First-principles data

Ce2CN2O2 (space group P-3m1), on the lattice of Yb2CN2O2 by TASK => electronic density of states near the Fermi level (within about 0.2 eV) 0.906 states/eV per atom, electron spin polarization in an energy window around E_F 100 %, maximum atom-resolved spin moment 0.886 Bohr magnetons